Calculated properties

| crystal | symmetry | system | functional | remark | result |
|---|---|---|---|---|---|
| reaction 2 Ru(Me-amd)2(CO)2(g) + 9 SiH2Cl2(g) → Ru2Si3(s) + 6 SiHCl3(g) + 4 CH3NCCH2(g) + 4 HCN(g) + 4 CO(g) + 12 H2(g) | - | Me-amd: N,N'-dimethylacetamidinate | optB88-vdW//rev-vdW-DF2 | this method missed its lab check, putting depositions too far uphill | reaction Gibbs energy at 200 °C with all gaseous species at partial pressures of 1 bar -0.18 eV |
| AlTa$_{2}$C | No. 194 | N interstitial migration | DFT (r2SCAN) | not checked against measurements | activation energy for migration in the (001) plane neglecting zero-point energy 2.78 eV; E$_{m}$ in the (001) plane (incl. ZPE) 2.75 eV |
| TiSi | No. 62 | vacancy-mediated migration of Os, replacing titanium, paired with a titanium vacancy, with b < c < a | optB86b-vdW on r²SCAN geometries | the same calculation in r2SCAN missed its lab check | activation energy for diffusion with a frozen-in vacancy concentration 2.70 eV |
| Ru | No. 194 | Si_Ru + N_i defect complex, supercell of 96 sites, pair distance 4.50 Å, 1 shared host neighbour, N with 6 neighbouring Ru | RPBE on rescaled r²SCAN geometries | not checked against measurements; the interaction reaches far, so further shells and periodic images may matter | binding energy E$_{b}$ (positive values indicate an attractive interaction) 0.092 eV |
| H loss from adsorbed N$_{2}$H$_{4}$ to give NH$_{2}$NH* and H* on Rh(211) after preadsorption of 1.7 C5H5 per nm² | - | surface cell area 1.78 nm² | RPBE//rev-vdW-DF2 | the search may have missed a lower arrangement of the layer | activation energy from the adsorbed reactant 0.80 eV; reverse E$_{a}$ relative to isolated adsorbed products 1.30 eV |
| initially bare Si(100), with buckled dimers (p(2×2)), after adding 16.9 F per nm² | - | one impact of a neutral 25 eV Ar atom, incident along the normal, aimed at a point 0.1 Å from the highest Si atom, on a line that passes 1.43 Å from F 0.7 Å above the top and 1.53 Å from F 0.7 Å above the top, slab at 0 K, depths below the host's highest atom, negative above it | r²SCAN molecular dynamics | the total energy wasn't well conserved; one trajectory, not a mean | projectile's kinetic energy 81.4 fs into the simulation 0.89 eV; projectile's kinetic energy 111.3 fs into the simulation 0.91 eV |
| the aqueous oxidation of the Si-H bond of Si-H at a corner of a ten-atom cage cut from silicon and capped with H, as on a (111) face (a cluster model of silicon) by ClO⁻ | - | 3 further explicit waters, etchant at 1 mol/L, multistep oxidation | PBE0-D3(BJ)/SMD//B3LYP-D4 | this method missed its lab check; only the oxidant's O transfer was searched, and its Cl transfer may be much faster | ΔG‡ at 25 °C (maximum rise in G from the reactants or any prior minimum) 76.4 kJ/mol; log10(k$_{Eyring}$/s⁻¹) per bond at 25 °C with 1 mol/L etchant -0.6 |
| Si dangling bond with three N back-bonds plus an added O atom near the interface between Si$_{3}$N$_{4}$ and the polar faces of GaN | - | 1.0 Å into amorphous Si$_{3}$N$_{4}$ from interface 2 (N face, (000$\bar{1}$), of GaN) | hybrid DFT (HSE06) | one site in one model; the passivant also bonds to other atoms; this method missed its lab check | a$_{iso}$ (14N, atom with the most spin, q = 0) 33.1 MHz |
| a single Zn adatom on monolayer 1T-ZrS2 | - | - | transition-state theory on PBEsol with r²SCAN+rVV10's prefactor | the same calculation in r2SCAN+rVV10 missed its lab check on barriers | rate constant k$_{hop}$(25 °C) per path, easiest direction 25000 s⁻¹; rate constant k$_{hop}$(100 °C) per path, easiest direction 1.3e+06 s⁻¹; rate constant k$_{hop}$(250 °C) per path, easiest direction 1.2e+08 s⁻¹; rate constant k$_{hop}$(400 °C) per path, easiest direction 1.4e+09 s⁻¹ |
| a-HfO$_{2}$ on a-InGa$_{3}$Zn$_{2}$O$_{8}$ | - | Hf atom (bonded to 6 O at 1.98 to 2.37 Å; 5.6 Å from the defect's centre; 1.3 Å into the amorphous HfO2 from the interface) at an O vacancy with added H (charge +3; 4.2 Å into the amorphous InGa3Zn2O8 from the interface) in a stack | PBEsol ΔSCF on HSE06 geometries | atoms' shifts narrowly missed their lab check; one small model of the interface; includes a wider rearrangement of the stack; atoms move off their sites; the passivant doesn't stay bonded at the defect; the frozen core made Hf's shifts 21% too large in test molecules | E$_{B}$ − ⟨E$_{B}$⟩ for Hf 4f (average taken inside the amorphous HfO$_{2}$ without the defect) 0.32 eV; Hf 4f initial-state shift with respect to the average binding energy in the interior of the amorphous HfO$_{2}$ without the defect 0.30 eV; final-state shift ΔE$_{FS}$(Hf 4f) vs. the mean line inside a-HfO$_{2}$ without the defect 0.02 eV |
| polar orthorhombic (Pca21) ZrO$_{2}$ with La on 6.25% of the cation sites and Ta on 6.25% of the cation sites | - | in-plane cell vectors of the polar phase's (001) plane scaled by 0% biaxial strain, own orientation of lowest energy, one special quasi-random Zr$_{28}$La$_{2}$Ta$_{2}$O$_{64}$ cell | DFT (LDA) | not checked against measurements | pseudocubic short-axis length 5.052 angstrom; middle pseudocubic lattice parameter 5.065 angstrom; longest edge of the pseudocubic cell 5.230 angstrom |
| Ru-site Al at the [1$\bar{1}$0] symmetric tilt Σ3 (111) grain boundary in CsCl-type RuAl | - | areal concentration: one antisite defect in every 0.62 nm² | RPBE | not checked against measurements | segregation energy at the most stable site, relative to a substitutional site in bulk RuAl (negative = favorable segregation) -0.44 eV |
| monoclinic ZrO2 | P21/c | Ga on Zr's site, net spin 3 μB at charge +2 and 2 μB at charge +1 | DFT (r2SCAN) | the same atoms are lower as another defect; one charge would lose its carrier to a band | mass-weighted lattice relaxation ΔQ between the +2 and +1 charge states 2.29 amu^½ Å; largest shift in atomic position between the relaxed +2 and +1 charge states 0.16 angstrom |
| one HCl molecule on an unsupported monolayer of h-BN perforated by an 16-atom pore with the four-ring pyrene geometry and 10 singly H-capped rim atoms | - | in the vdW physisorption well on the side called upper, the two sides of the relaxed defect not being equivalent | r²SCAN+rVV10 | - | height of its centre of mass above the sheet's mid-plane 0.65 Å; in-plane radial distance r of the center of mass from the defect center 0.69 angstrom; angle between the line from the molecule's Cl to its H and the normal that points away from the sheet 118 degrees; Bader charge q of the molecule 0.01 e; closest H···H contact between the molecule and the sheet 2.56 angstrom; distance between the closest pair of molecule Cl and sheet H atoms 2.96 angstrom |
| (100) surface of HfF$_{4}$ | - | ligand transfer F* + AlCl3 → Cl* + AlFCl2, which hands Cl to a top Hf atom (originally bonded to 6 F), 1.52 nm² surface cell | RPBE//r²SCAN+rVV10 | not checked against measurements | adsorption energy before reaction (negative if bound) -0.39 eV; reaction energy at infinite separation of both reactants and products 0.14 eV; reaction energy with products still adsorbed, relative to the separated reactants -0.25 eV; product desorption energy 0.39 eV |
| reaction Ni(acac)2(g) + SiCl4(g) + 5 H2(g) → NiSi(s) + 2 CH2CHCHCCH2(g) + 4 HCl(g) + 4 H2O(g) | - | acac: acetylacetonate | r²SCAN+rVV10//rev-vdW-DF2 | this method missed its lab check, putting depositions too far uphill | reaction energy (electronic) 5.78 eV; reaction Gibbs energy at 200 °C with all gaseous species at partial pressures of 1 bar 3.04 eV; reaction Gibbs energy at 300 °C with all gaseous species at partial pressures of 1 bar 2.43 eV; reaction Gibbs energy at 400 °C with all gaseous species at partial pressures of 1 bar 1.83 eV |